According to DFT (r2SCAN), Ga2Ir2Ta2Zr (R-3m) has a bulk modulus of 164 GPa.
According to DFT (r2SCAN), O13P2Sn8 (C2/m) has a formation energy of -1.7 eV/atom.
At the r²SCAN+rVV10 level, AuHS (Aem2) shows a volume of 18 Å³/atom.
At the DFT (r2SCAN) level, HfTi5Rh6 (Immm) shows a shear modulus of 65.2 GPa, a Young's modulus of 176 GPa, a Poisson ratio of 0.35, a density of 9.48 g/cm³, a hydrostatic bulk modulus of 199 GPa and a universal anisotropy index of 0.33.